DFT results

(11-20) Al2AsBi surface [P3m1], film 12.8 angstroms in thickness by PBE+D3 → ionization potential (IP) 4.39 eV
tetrataenite (FeNi) by PBE → net spin moment 1.62 μB per atom [lab value: Fe0.5Ni0.5 (alloy, Fm-3m): saturation moment per atom = 1.56 μB (single crystal, 300 K, disordered, volume magnetization)]
IrCo3Si4 [R3], neutral Si vacancy (next to 5 Co, 2 Ir and 6 Si), 32-atom cell by PBE (remark: doubtful: the moment doesn't fit the electron count, so bands are partly filled on this k-mesh) → computed occupied-unoccupied gap 0.000 eV
(11-20) WZ aluminum arsenide surface, film 12.1 angstroms in thickness by RPBE → CBM depth below vacuum 3.56 eV [lab value: AlAs (F-43m): electron affinity = 3.5 eV (approximate value)]
(010) GaPtCa surface [Pnma], film 6.6 angstroms in thickness by PBEsol (remark: doubtful) → D(E) averaged from about 0.2 eV below to about 0.2 eV above E_F 0.493 states/eV per atom
CdMnPI [P3m1] by PBE → net spin moment 0.99 μB per atom
(10-10) Co2FeSi6 surface [P-3m1], film 9.8 angstroms in thickness by PBEsol (remark: doubtful) → surface energy γ 2.14 J m⁻²
Cr2SbBr2I [Pmm2], two-dimensional (2D) nanosheet, 1 layer thick by r2SCAN → spin polarisation of the electronic states near the Fermi level 85.78 %, highest spin moment of any atom 3.682 μ_B
SnGeC2Si8 [Cm] by PET-OMat-S (machine-learned potential) → polycrystalline shear modulus in the Voigt-Reuss-Hill approximation 51.27 GPa, E_VRH 129.1 GPa, ω_max(Γ) of the simulation cell 655.7 cm^-1, Poisson's ratio ν_H in the Hill approximation 0.259, empirical Vickers hardness estimate 7.741 GPa, aggregate compressional wave velocity V_P 6.767 km s⁻¹
β-Ga2O3 [C2/m], (001) surface, 22.6 Å film by r2SCAN+D3(BJ) → computed band gap E_g 1.74 eV [lab value: bulk Ga2O3 (β, C2/m): optical gap = 4.7 eV (single crystal, (001) face, UV transmission)]
RuLaSrBaO6 [R3] by MACE-MPA-0 (machine-learned potential) → heat of formation -2.51 eV/atom
(11-20) HgCdSSe surface [R3m], film 8.4 angstroms in thickness by LDA → average nearest-neighbour interatomic distance 2.483 angstrom, z_max − z_min of the slab's atomic positions 6.856 angstrom, separation of the closest pair of atoms 2.448 angstrom
AlGaHfMoO8 [Cm] by SCAN → electron effective mass m* 2.01 m0
(100) Al2CuAu surface [P21/m], film 6.2 angstroms in thickness by PBEsol → surface energy γ 1.33 J m⁻²
(110) PdCo surface [Pmmm], film 8.5 angstroms in thickness by optB88-vdW → D(E) averaged from about 0.2 eV below to about 0.2 eV above E_F 0.986 states/eV per atom, spin polarisation of the electronic states near the Fermi level -62.01 %, highest spin moment of any atom 1.893 μ_B
SnGe7Si2 [Cm] by r2SCAN → D(E) averaged from about 0.4 eV below to about 0.4 eV above E_F 0.039 states/eV per atom
NbZr3Hf2N6 [P3m1], substitutional tantalum on the niobium site, 1 out of 4 by PBEsol → unit-cell edge length a 3.113 angstrom, c-axis lattice parameter 16.32 angstrom, mean dopant-site bond length (CN = 6) 2.203 angstrom, volume change per atom -0.024 %
(010) Ag4SeTe surface [Pc], film 8.7 angstroms in thickness by HSE06@PBE → computed smallest valence-to-conduction band gap at the same k-point 1.121 eV
(11-20) ZnScInO4 surface [R3m], film 5.1 angstroms in thickness by PBEsol → average nearest-neighbour interatomic distance 1.959 angstrom, z_max − z_min of the slab's atomic positions 3.514 angstrom, separation of the closest pair of atoms 1.880 angstrom
CdHgBe2S4 [P3m1], (11-20) surface, 7.5 Å film by PBEsol → ionization potential (IP) 5.86 eV
TlLi3Te2Se [P4/mmm] by PBEsol (remark: doubtful: the cell and its end members may not have kept one structure) → mixing enthalpy with respect to Pm-3m Li3TlTe3 and Pm-3m Li3TlSe3 19.21 meV per atom
PdNa2C2 [P-3m1], substitutional rhodium on the palladium site, 1 out of 6 by r2SCAN → unit-cell edge length a 4.450 angstrom, c-axis lattice parameter 5.234 angstrom, mean dopant-site bond length (CN = 2) 1.979 angstrom, volume change per atom 0.479 %
NbSSe [P-6m2] by r2SCAN (remark: doubtful) → D(E) averaged from about 0.4 eV below to about 0.4 eV above E_F 0.671 states/eV per atom
AlGaMo6 [Pm-3], neutral gallium vacancy defect, 32-atom simulation cell, with respect to the elemental phases by PBEsol → energy of formation 3.72 eV